formula; space group; method; permittivity at 633 nm (ε1); permittivity at 633 nm (ε2)
ScPd5 intermetallic; P-62m; r²SCAN; -6.5; 26
Ti2Ni3Zn2 intermetallic; R-3m; r²SCAN; 2.5; 19
Mg4PdPt15; P4/mmm; r²SCAN; -14; 22
SrCaSn6 intermetallic; P-6m2; r²SCAN; -16; 26
yttrium nickel silicide (Y2NiSi3); P6/mmm; r²SCAN; 1.1; 20
nickel titanium telluride (Ni3TiTe4); P-43m; r²SCAN; 2.4; 8.3
CuAg2 intermetallic; I4/mmm; r²SCAN; -15; 3.3
Ba2Cu5Ga4; Fmmm; r²SCAN; -4.4; 18
Sr2ScPt4Ge3; P-4m2; r²SCAN; -2.0; 9.7
strontium silicide (Sr5Si6); Cmmm; r²SCAN; 6.2; 6.3
lanthanum rhodium platinum boride (LaRh3PtB); P6/mmm; r²SCAN; 2.5; 24
Sr3Au2Sn intermetallic; P4/mmm; r²SCAN; -6.7; 9.1
Ir3Zn7 intermetallic; C2/m; r²SCAN; -4.4; 16
YTiZn4; F-43m; r²SCAN; -1.7; 12
Ba2Pt4AgIn3; P-4m2; r²SCAN; -6.0; 12
Pd5Pt5In2 intermetallic; C2/m; r²SCAN; -11; 20
copper gold arsenide (Cu5Au6As); Immm; r²SCAN; -12; 16
Sr3Au2In4 intermetallic; C2/m; r²SCAN; -6.1; 22
ScPd2Al3 intermetallic; P6/mmm; r²SCAN; 0.57; 11
rhodium chromium germanide (Rh2CrGe); I4/mmm; r²SCAN; 14; 37
titanium vanadium carbide (TiVC2); R-3m; r²SCAN; 11; 16
Y3Co2Sn7 intermetallic; Cmmm; r²SCAN; 2.9; 26
LaMgPdZn2; Imm2; r²SCAN; -7.3; 15
scandium aluminum arsenide (Sc6AlAs2); P-62m; r²SCAN; 1.3; 19
Sc6Zn2Ga intermetallic; Immm; r²SCAN; -5.0; 16
Hf4PSe5; C2/m; r²SCAN; 9.8; 17
La2IrGa3 intermetallic; Cm; r²SCAN; -0.81; 19
AlB2-type HoB2; -; r²SCAN; 3.6; 8.1
Zr2Pd2Zn3 intermetallic; C2/m; r²SCAN; -4.4; 17
Sc2ZrIr3 intermetallic; Cmmm; r²SCAN; -3.6; 16
RhCu; P4/nmm; r²SCAN; -17; 30
Pu2SbTe; P4/mmm; r2SCAN+rVV10; 6.3; 9.0